Computed values

Formula  Case  Method  Remark  Result
gas-phase dissociative ionization e⁻ + BMe2(OMe) → BMe(OMe) + CH3⁺ + 2 e⁻  -  B2GP-PLYP-D3(BJ)//ωB97X-D3(BJ)  not checked against measurements  thermochemical onset at 0 K 14.03 eV
bare W(110) versus β-Si3N4(0001) with 6.0 OH and 6.0 NH per nm²  initial uptake of tetrakis(dimethylamido)hafnium after the inhibitor aniline (100 Pa; a full layer wherever it stays), p_precursor = 10 Pa  transition-state theory on rev-vdW-DF2//r2SCAN+rVV10 (no better than guessing on published processes)  this method missed its lab check on sticking probabilities; first steps on ideal surfaces, not a film's selectivity; the slab has a lower form; this approach missed its lab check on selectivity; uptake on W(110) is rough  log10 of the uptake rate on W(110) over that on hydroxylated Si3N4 at 150 °C -6.3; log10 of the uptake rate on W(110) over that on hydroxylated Si3N4 at 250 °C -7.1; log10 of the uptake rate on W(110) over that on hydroxylated Si3N4 at 350 °C -7.4
transition state for the gas-phase ligand-exchange reaction IrF6 + Al(C2H5)3 → Ir(C2H5)F5 + Al(C2H5)2F  quartet path, step 1 of 2  ωB97X-D3(BJ)  -  magnitude of the imaginary vibrational frequency 88 cm^-1; length of the additional F-Al bond between the two reactants 2.54 Å; Mayer bond index of the additional F–Al bond joining the two reactants 0.15; total Hirshfeld charge of the reactant 1 fragment -0.35 e; integrated spin density on the atoms of reactant 1 2.00
O-vacancy defect near the interface of an amorphous HfO2 film on amorphous InGaZn4O7  distance to interface 1 = 4.0 Å, in a-InGaZn4O7, nearest neighbors 1 × In, 3 × Zn  HISS  one site in one model; shallow levels aren't counted; a nearby site is lower; a lower state of another sort isn't counted; a lower structure may be missing  stable charge state at the a-InGaZn4O7 VBM 2 e; stable charge state with the Fermi level at the conduction band minimum of a-InGaZn4O7 0.00 e
bare anatase TiO2(101)  surface Ti atom (bonded to 5 O, and to N of the adsorbate; 0.8 Å below the adsorbate-free surface's top heavy atom; one of 2 alike) beside the adsorbed product of the step Hf(NMe2)4 → Hf(NMe2)3* + NMe2*, coverage 0.86 per nm²  r2SCAN ΔSCF on r2SCAN+rVV10 geometries  its lab check passed, but had no case like this; its calibration, in a metal, may not carry over; the product may have lower forms; less sure, as electrons probably drifted into a level that the hole pulls down; less sure for a transition metal in a compound  Ti 2p3/2 XPS binding energy referred to the vacuum level of the surface before adsorption and calibrated to a single measured peak 463.09 eV
tungsten  Co–vacancy pair (Co_{W}–V_{W}), in the energetically most favorable arrangement on its migration route  RPBE  -  local moment of the impurity atom 1.5 Bohr magnetons; total magnetization change on defect formation 1.7 Bohr magnetons
isolated slab with 6 metal-atom layers built from bulk non-polar Pbcn HfO2 in the (100) orientation  Miller indices referred to a 4.9 × 5.7 × 5.2 Å cell, clean surface  r2SCAN+rVV10  not checked against measurements  surface energy γ (mean of both faces) 2.35 J m⁻²; E_rel (reference: bulk monoclinic P21/c) 845.7 meV per cation; energy of the parent bulk crystal relative to the bulk monoclinic (P21/c) phase 120.4 meV per cation; magnitude of the vacuum potential step across the slab 0.00 eV
AlCl3 adsorbed on germanium (100)-(2×1) terminated with one Cl per dimer atom  non-dissociative adsorption, θ = 0.78 nm⁻²  RPA@PBEsol//r2SCAN+rVV10  not checked against measurements; counts from the monomer, though the vapour can be largely dimers  E_ad (negative values indicate attraction to the surface) -0.67 eV
hydrogenated amorphous silicon carbonitride (SiCN:H) with 39% H (modelled as Si36N22C28H54)  reaction Si-N + HBr → Si-Br + H-N of one molecule with one Si-N bond, at one 1.79 Å bond picked for a low product, with the attacked Si bonded to 4 N, and the leaving N to 3 Si at angles of 112° and 127° to the bond  r2SCAN+rVV10  this method missed its lab check on reaction energies; the glass is a bond-switching model  net reaction energy E_rxn (reference: molecule in vacuum and empty glass matrix, negative values favorable) -1.67 eV
nitrogen-containing SiO2 on the (001) surface of silicon  O atom (bonded to 2 Si at 1.60 to 1.61 Å with an angle of 133°; 5.4 Å into the amorphous SiO2 from the interface) in a stack  HSE06 ΔSCF  atoms' shifts narrowly missed their lab check; one small model of the interface  ΔE_B(O 1s) referenced to the average line position inside the a-SiO2 layer 0.02 eV
glassy InGaZnO4  O atom (neighbours Ga at 1.81 Å (which has 4 O), In at 2.06 Å (6 O), In at 2.10 Å (5 O)), undefected host, quenched structure no. 8, broadening width 1 eV, energies corrected to reproduce the experimental peak in ZnO  r2SCAN with half a core hole  such values missed their lab check; a learned potential made the glass  leading-edge position of the O K-edge XAS at σ_abs = 0.25 Mb 531.86 eV; O K-edge XAS intensity-weighted average energy (IWAE, 528–548 eV) 539.08 eV; O K-edge NEXAFS peak position (1st of 3) 533.1 eV; position of the 2nd of 3 oxygen K-edge absorption peaks 536.0 eV; energy position of peak 3 of 3 in the O K-edge absorption spectrum 538.7 eV
B–Co pair (neutral atoms, isolated)  lowest electronic state found, classical scattering, repulsive part of the potential, vs. center-of-mass energy  scalar-relativistic PBE0  not checked against measurements  momentum-transfer cross section at 100 eV 1.70 Å²; momentum-transfer cross section at 300 eV 0.981 Å²; momentum-transfer cross section at 1000 eV 0.436 Å²; momentum-transfer cross section at 3000 eV 0.176 Å²
reaction Ru(EtCp)(dmpd)(g) + 14 HCOOH(g) → Ru(s) + 28 CO(g) + 24 H2(g)  dmpd: 2,4-dimethylpentadienyl  ωB97M-V with measured sublimation enthalpies  this method missed its lab check  enthalpy of reaction at 298 K 22.64 eV
TiN(111) with a mixed O/OH termination (O:OH = 2:1) filling all sites of the next N layer  O atom (in HO2; bonded to H and O, and to Ti of the surface) of reacted O2 (turned into HO2 (with H from the slab, on Ti)), surface coverage 1.08 nm⁻²  r2SCAN on r2SCAN+rVV10 geometries  an idealized termination; other products may be lower  ground-state q_Bader(O) -0.67 e; Bader charge of O with the core hole (hole charge included) -0.60 e; gain in QTAIM electron population of the adsorbate due to the core hole (exaggerates the charge transfer) 0.86
amorphous InGaO_x (In/Ga = 1/1)  In atom (with a share of the trapped electrons; neighbours O at 2.09, 2.10, 2.19 and 2.21 Å; nearest metal Ga at 2.97 Å; 1.91 Å from the defect) at an O vacancy (charge 0; the missing O was bonded to 2 In and 1 Ga; nearest metals Ga at 1.7 Å, In at 1.9 Å, In at 2.0 Å, Ga at 3.7 Å and In at 3.7 Å)  LAK on r2SCAN geometries  such values missed their lab check, which had only other elements; a learned potential made the glass; the structure isn't a minimum in HSE06  ¹¹⁵In C_Q 217 MHz; asymmetry parameter of the nuclear quadrupole interaction 0.50
gaseous bis(N,N'-diisopropylacetamidinato)magnesium (Mg(iPr-amd)2)  Mg atom (bonded to 4 N), isolated gas-phase molecule  r2SCAN ΔSCF on r2SCAN+rVV10 geometries  its lab check passed, but lacked some of these elements; its calibration, in a metal, may not carry over  Mg 2p3/2 ionization potential (IP, relative to vacuum, aligned to one experimental line) 54.84 eV